Calculated properties

Compound & Space group & Case & Functional & Remark & Result \\
\hline
aqueous-phase ligand substitution [Mn(H2O)6]²⁺ + C4H4O6²⁻ → [Mn(C4H4O6)(H2O)3] + 3 H2O & - & ligand, in any protonation state: L-tartrate & r2SCAN-D4/SMD//B3LYP-D4 with 12 explicit outer waters & the same calculation in ωB97M-V/SMD missed its lab check; the method's mean absolute error on like measurements is 1.9 log units & log₁₀ K_bind (25 °C) 3.5 \\
amorphous In-Ga-Zn-O (In:Ga:Zn = 1:2:1) & - & O atom (bonded to 1 In, 1 Ga and 2 Zn; 3.50 Å from the defect) at an O vacancy (charge +2; the missing O was bonded to 2 Ga and 1 Zn; nearest metals Zn at 2.2 Å, Ga at 2.3 Å, Ga at 2.6 Å, Zn at 3.3 Å and Zn at 3.5 Å) & DFT-r2SCAN & such values missed their lab check; a learned potential made the glass; the sign means little, as η is near 1 & ¹⁷O quadrupole coupling C_Q (eQV_zz/h) 1.90 MHz; η (EFG) 0.98 \\
am-Ga2O3 & - & O atom (bonded to 3 Ga; 2.81 Å from the defect) at an O vacancy (charge 0; the missing O was bonded to 3 Ga; nearest metals Ga at 1.4 Å, Ga at 1.5 Å, Ga at 2.3 Å, Ga at 3.2 Å and Ga at 3.6 Å) & LAK on r2SCAN geometries & such values missed their lab check; a learned potential made the glass & ¹⁷O quadrupole coupling C_Q (eQV_zz/h) 5.19 MHz \\
bond-breaking step that turns adsorbed CH3CHCHC into adsorbed CH2CHCHC plus hydrogen adatom on Al/Sc-terminated Al3Sc(111) & - & - & r2SCAN+rVV10//rev-vdW-DF2 & the same calculation in rev-vdW-DF2 missed its lab check & activation energy (Ea) relative to the adsorbed reactant state 0.82 eV \\
α-cristobalite SiO2 (101) with silanol number αOH = 4.9 nm⁻² (single silanols) & - & C atom (in a molecule with no bond to the surface; bonded to 2 C; one of 2 alike) of intact adsorbed 3-hexyne, adsorbed at an areal density of 0.61/nm² & r2SCAN ΔSCF on r2SCAN+rVV10 geometries & its lab check passed, but had no case like this & C 1s binding energy (referenced to the vacuum level of the adsorbate-free surface, calibrated to one measured line) 289.93 eV \\
a bilayer of α-In2Se3 (fourfold side up) on α-In2Se3 (fourfold side down) in AbBcA BaCcB stacking & - & at +4% biaxial strain, sites lettered from the bottom, anions in capitals & rev-vdW-DF2 with spin-orbit coupling & not checked against measurements; rough, as the gap is nearly or fully closed & average electrostatic potential at the top-layer atoms relative to the bottom-layer atoms 33.2 mV \\
splitting of adsorbed TaF4 into adsorbed TaF3 and one fluorine adatom on the nitrogen-terminated (10-11) plane of epsilon-phase TaN & - & - & harmonic transition-state theory on RPBE//rev-vdW-DF2 & - & decadic logarithm of the forward rate coefficient in s⁻¹ at 200 °C 8.7; decadic logarithm of the forward rate coefficient in s⁻¹ at 300 °C 9.5; decadic logarithm of the forward rate coefficient in s⁻¹ at 400 °C 10.1; lg(k_rev/s⁻¹) at 300 °C, site-normalised, unit coverages 3.4 \\
the reaction Mo(C6H6)2* → Mo(cyclo[CCHCHCHCHCH])(C6H6)* + H* on Mo(110) precovered with 11.4 O per nm² & - & 1.75 nm² cell & rev-vdW-DF2 & this method puts whole depositions too far uphill; includes a transfer of charge that depends on the cell, and is probably overstated; the layer rearranges into a higher form than its reference, and a lower one may exist; the layer has a lower arrangement that the search missed & reaction energy for separately adsorbed reactants and products -1.43 eV \\
RhCl(PF3)2* → RhCl(PF3)* + PF3* on NH-precovered Rh(111) (5.7 NH/nm²) & - & A = 1.57 nm² & rev-vdW-DF2 & this method missed its lab check on clean surfaces' barriers; the barrier may be too high, as the path starts above the reactants' lowest state; an earlier saddle may be higher & activation energy (Ea) relative to the adsorbed reactant state 0.66 eV; ETS relative to the gas-phase reactant -2.45 eV; ETS(covered) − ETS(clean), both relative to the gas phase 0.75 eV \\
InHF2 → InHF + F (gas phase) & - & - & r2SCAN-D4//ωB97X-D3(BJ) & not checked against measurements & dissociation energy at 0 K 4.69 eV \\
CsCl-type AgZn & - & - & r2SCAN + Boltzmann transport with electron-phonon scattering & this method missed its lab check & intrinsic (phonon-limited) resistivity ρ at 295 K 5.37 uOhm cm; electron mean free path λ at 295 K, from the ρλ product and the phonon-limited resistivity 15.2 nm \\
hexagonal layered ZnO with the atomic layers fixed flat & - & film constrained in plane to the (0001) net of the wurtzite phase, equibiaxial strain -3% & RPA@r2SCAN on r2SCAN+rVV10 geometries & not checked against measurements & energy relative to the wurtzite film 501.1 meV per formula unit \\
underdense amorphous InGaZnO4 of density 4.75 g/cm³ & - & O atom (bonded to 2 In and 1 Zn; 3.89 Å from the defect) at interstitial H (charge +1; as a hydroxyl; nearest metals In at 2.5 Å, In at 2.6 Å, In at 2.7 Å, Zn at 2.9 Å and Ga at 3.2 Å) & DFT-r2SCAN & not checked against measurements; a learned potential made the glass; without the cell's charged background, about 0.2 eV higher per unit of positive charge; with the core hole its sign may differ & ΔEB(O 1s, initial state) with respect to the pristine-film O average 0.04 eV; initial-state ΔBE(O 1s) vs. the same atom without the defect 0.22 eV \\
adsorbate-free α-Al2O3(0001) & - & ordered monolayer of the thiol C12H23F3S (R-SH → RS* + H*, R = 12,12,12-trifluorododecyl, H* on a surface anion), 3-molecule cell, 3.83 molecules/nm² & BEEF-vdW on rev-vdW-DF2 geometries & this kind of calculation missed its lab check; such changes were mostly too negative; includes a rearrangement of the surface; a surface atom has sunk, which raises the work function, and another form may be as low & ΔWF upon coating (vacuum-level offset, band bending not included) 3.47 eV \\
near-interface regular Zr–O bond, a-ZrO2 on a-SiO2 & - & 2.1 Å into the amorphous ZrO2 from interface 1, total charge 0, reaction: Zr-O + H2O → Zr-OH + H-O & DFT-r2SCAN & one path at one site in one model; the bonds that change differ from those named; an end point may not be fully relaxed; may include a change elsewhere in the stack; the path dips below its end; not checked against measurements & FS energy referenced to the separated reactants, neutral site and gas-phase H2O 0.67 eV \\
one Xe atom on free-standing graphene with a six-atom hole (one ring) whose 6 rim atoms each carry one H & - & - & transition-state theory on RPBE-D3(0) on r2SCAN+rVV10 geometries & not checked against measurements; rough, by a factor of ten or more; no tunnelling & log10 of the through-sheet barrier-crossing rate (s⁻¹ per pore, from the gas phase at 1 bar, 25 °C) -59.3; log10 of the through-sheet barrier-crossing rate (s⁻¹ per pore, from the gas phase at 1 bar, 400 °C) -23.2 \\
the aqueous cleavage of the Si-O bond of SiF3-OSiH3 (a cluster model of SiO2) by OH⁻ & - & 3 further explicit waters, etchant at 1 mol/L, associative path & r2SCAN-D4/SMD//B3LYP-D4 & this method missed its lab check & Gibbs free energy of activation ΔG‡ at 25 °C for the greatest climb from the reactants or any previously reached minimum 54.9 kJ/mol; log10 k (Eyring, per bond, k in s⁻¹, 25 °C, 1 M etchant) 3.2 \\
the gas-phase dissociative ionization e⁻ + TaCl2(OH) → TaCl(OH)⁺ + Cl + 2 e⁻ & - & - & PBE0-D3(BJ)//ωB97X-D3(BJ) & not checked against measurements; a ground state's spin is unsure & reaction threshold energy from thermochemistry at 0 K 12.09 eV \\
interstitial O in amorphous In-Ga-Zn oxide (In:Ga:Zn = 10:1:1) & - & at a site where it rests at charge 0 as a peroxide ion, with O bonded to In at 2.28 Å, In at 2.28 Å, and O bonded to Ga at 1.92 Å, In at 2.23 Å, In at 2.60 Å, Fermi level at the conduction band minimum, against ½O2 & DD-PBE0 & a learned potential made the glass; not checked against measurements, and a related check on crystals missed; a single hole may be bound too weakly; one site in one model; includes a lasting rearrangement of the glass & energy of formation for charge state -1 0.37 eV \\
Pt(001)/P4mm-PbTiO3(001)/Pt(001) junction in short circuit & - & 17 cation planes thick, ending in TiO2, fcc Pt strained to fit the film, abrupt single-domain model, with Zr in place of all the outermost cations at its top interface & PBEsol with a finer k-mesh on r2SCAN+rVV10 geometries & not checked against measurements & energy difference between the two polarisation directions (upward minus downward) -1.00 J/m2 \\
wurtzite-type Zn0.67Mg0.33O with calcium substituted on 4.17% of the cation sites & - & relaxed lattice parameters and positions (zero stress), one Zn30Mg16Ca2O48 SQS, no configurational averaging & r2SCAN+rVV10 & - & effective coordination number of Zn 4.0; mean bond length at Zn sites 1.974 Å; effective coordination number of Mg 4.0; mean bond length at Mg sites 1.964 Å; effective coordination number of Ca 4.0; mean bond length at Ca sites 2.188 Å \\
P2 Rh2 Sr1 & I4/mmm & after r2SCAN structural relaxation & DFT-r2SCAN & - & ρ₀λ product along a (constant mean free path approximation) 12.5 ×10⁻¹⁶ Ω m²; product of bulk resistivity and electron mean free path for current along c, with constant mean free path 17.7 ×10⁻¹⁶ Ω m²; ρλ product (constant mean free path, from the direction-averaged conductivity) 13.9 ×10⁻¹⁶ Ω m² \\
amorphous indium-gallium oxide (1:1 In:Ga) & - & O atom (bonded to 2 In and 1 Ga at 1.93 to 2.18 Å), sample 1, generated by quenching, no defect introduced & HSE06 on r2SCAN geometries & such values missed their lab check; a learned potential made the glass & ¹⁷O quadrupole coupling C_Q (eQV_zz/h) 4.57 MHz \\
Fe–Hf pair (neutral atoms, isolated) & - & lowest state found, V(r)/(Z_1Z_2e²/4πε_0r) & scalar-relativistic r2SCAN & not checked against measurements & screening function φ(0.7 Å) 0.0172; screening function φ(0.8 Å) 0.0108; screening function φ(0.9 Å) 0.00683 \\
amorphous In-Ga-Zn-O (In:Ga:Zn = 1:1:4) & - & O atom (bonded to 3 In and 1 Zn at 2.15 to 2.39 Å), sample 4, generated by quenching, no defect introduced & r2SCAN with semicore states & such values missed their lab check; a learned potential made the glass & ¹⁷O quadrupole coupling C_Q (eQV_zz/h) 1.42 MHz \\
INT2 for Ge–Si bond cleavage in GeH2(OH)-SiH3 (SiGe cluster model) by aqueous OH⁻ & - & 3 further explicit waters, etchant at 1 mol/L, associative path; at this point: with the bond broken and a new group on the center & B3LYP-D4/C-PCM & - & Ge–Si distance to the leaving group 4.440 Å \\
Ge (Fd-3m) with P on 0.781% of the Ge sites (3.4×10²⁰ cm⁻³) & - & periodic array of neutral dopants, at the undoped r2SCAN lattice, no spin-orbit coupling, conduction band edge taken at L & DFT-r2SCAN & not checked against measurements & E(lowest split CBM level, doped) − E_CBM(undoped) -0.247 eV; CB-edge spectral weight in the lowest split level 10 %; change in energy on doping of the second-lowest level arising from the conduction band edge splitting -0.036 eV; CB-edge spectral weight in the 2nd-lowest split level 85 % \\
the reaction Al(C2H5)2(acac)* → Al(C2H5)2* + acac* on Al-terminated RuAl(100) & - & acac: acetylacetonate & harmonic transition-state theory on rev-vdW-DF2 & this method missed its lab check on barriers; only an estimate, as no saddle converged & decadic logarithm of the forward rate coefficient in s⁻¹ at 200 °C -5.6; decadic logarithm of the forward rate coefficient in s⁻¹ at 300 °C -2.2; decadic logarithm of the forward rate coefficient in s⁻¹ at 400 °C 0.3; lg(k_rev/s⁻¹) at 300 °C, site-normalised, unit coverages 10.4; log10 of the fraction of gas-phase collisions with the surface that lead to reaction at 300 °C -0.1 \\
β-Si3N4 & P63/m & Ge on Si's site next to a vacancy of Si, in its lowest form at each charge & DD-r2SCAN & not checked against measurements & trace of the relaxation volume tensor for q = -2, EF at the VBM 2.3 Å3; Ω_rel for q = -2 with EF at the conduction-band minimum -2.2 Å3; slope of defect formation energy vs. (001) biaxial tensile strain, charge state -2, Fermi level at VBM 33 meV/%; minimum ∂E_form/∂ε over orientations, uniaxial tension along [100] with lateral relaxation, charge state -2, Fermi level at Ev -38 meV/%; maximum strain derivative of the defect formation energy over orientations, uniaxial tension along [100], charge state -2, Fermi level at the VBM 101 meV/% \\
antipolar Pbca phase of ZrO2 with 3.12% Si substitution on the cation sublattice & - & relaxed lattice parameters and positions (zero stress), one Zr31SiO64 SQS, no configurational averaging & HSE06 on r2SCAN+rVV10 geometries & not checked against measurements & HOMO offset relative to the polar orthorhombic Pca2_1 phase, with levels aligned at the anions 0.06 eV; E_CBM − E_CBM(polar Pca21 phase), aligned at the anions -0.27 eV \\
gaseous AlOCl & - & name: chlorooxoaluminium & B2GP-PLYP-D3(BJ)//ωB97X-D3(BJ) & not checked against measurements & vertical ionization potential 10.28 eV; adiabatic ionisation energy 10.01 eV; VEA 0.90 eV; electron affinity E(optimized neutral) − E(optimized anion) 1.63 eV; E(neutral) − E(anion) at the anion's equilibrium geometry 2.42 eV \\
amorphous In-Ga-Zn oxide (In:Ga:Zn = 1:3:2) & - & In atom (bonded to 5 O; to 6 O without the defect; 2.58 Å from the defect) at an O vacancy holding one H (charge +1; as H on metal; the missing O was bonded to 1 In, 1 Ga and 1 Zn; nearest metals Zn at 1.7 Å, Ga at 2.0 Å, In at 2.6 Å, Ga at 3.1 Å and Ga at 3.2 Å) & HSE06 on r2SCAN geometries & such values missed their lab check, which had only other elements; a learned potential made the glass & C_Q(¹¹⁵In) -157 MHz \\